Calculated properties

At the r2SCAN+rVV10 level, the reaction 1/2 S2(g) → S(surface) on S-adsorbed Rh(100) (θ = 13.9 S/nm², initially adsorbate-free surface) (periodic surface cell, 1.15 nm² in area) (remark: this method missed its lab check; a rebuilt layer, which a real surface needn't reach; its electronic state is in doubt; r2SCAN+rVV10's magnetism here may be an artefact) shows a mean energy of reaction for building up this coverage from zero of -2.48 eV and a mean ΔE_rxn from 10.5 nm⁻² up to this coverage of -1.34 eV. At the rev-vdW-DF2//r2SCAN+rVV10 level, the reaction H(surface) + HBr(g) → Br(surface) + H2(g) on H-capped Ge(100)-(2×1) dimer surface, one H per dimer atom, after Br substitution of 3.1 H per square nanometre (periodic surface cell, 1.28 nm² in area) (remark: r2SCAN+rVV10 missed its lab check on metals) shows a mean energy of reaction for building up this coverage from zero of -0.89 eV and a mean ΔE_rxn from 1.6 nm⁻² up to this coverage of -0.86 eV. According to RPBE//r2SCAN+rVV10, the reaction HCl(g) → Cl(surface) + 1/2 H2(g) on initially bare 4H-SiC(11-20) after adsorption of 7.5 Cl per nm² (periodic surface cell, 1.07 nm² in area) (remark: r2SCAN+rVV10 missed its lab check on metals) has a mean energy of reaction for building up this coverage from zero of -0.78 eV. At the rev-vdW-DF2//r2SCAN+rVV10 level, the reaction F(g) → F(surface) on F-adsorbed Si(111) (θ = 2.6 F/nm², clean starting surface: 2×2 with adatoms and rest atoms) (periodic surface cell, 1.53 nm² in area) (remark: r2SCAN+rVV10 missed its lab check on metals; a rebuilt layer, which a real surface needn't reach) shows a mean energy of reaction for building up this coverage from zero of -5.81 eV.